Formula, Symmetry, Case, Functional, Result
Si2O3, R-3, -, r²SCAN+rVV10, mass density 2.27 g/cm³; energy above the lowest-energy combination of other phases 194 meV atom⁻¹; cohesive energy (E_coh) 6.19 eV atom⁻¹
GeTa4S8, P6_3/mmc, -, r²SCAN+rVV10, formation energy -1.12 eV atom⁻¹
CdMgS2, Pna2_1, -, HSE06, theoretical direct gap E_g^dir 3.34 eV; theoretical energy gap including spin-orbit interaction 3.31 eV
ScAuO2, R-3m, -, "r²SCAN for the defects, against the other code's G0W0 band edges", p-type Fermi-level pinning energy relative to the G₀W₀ valence band maximum -0.97 eV; n-type dopability limit E_C − E_F (E_C from one-shot GW) 2.00 eV
Cd2PbO4, Pbam, point defect Cu_i, r2SCAN, ΔV_rel(Cu_i) 21.0 Å3; change in total cell magnetisation on addition of one copper atom 0.00 μB
Sn3GeO8, Cmmm, -, HSE06, theoretical direct gap E_g^dir 2.85 eV; theoretical energy gap including spin-orbit interaction 2.85 eV
AlLiGeSiN4, Pc, -, r2SCAN, formation energy -1.06 eV atom⁻¹
AlZnLiAs2, P-4m2, point defect H_i, "r²SCAN, against HSE06's band edges", "donor ionization energy 0.81 eV; acceptor level position above E_v 0.78 eV; depth of the deepest CTL from the closest band edge 0.78 eV; E_f(H_i⁺, E_F = E_VBM) 1.03 eV"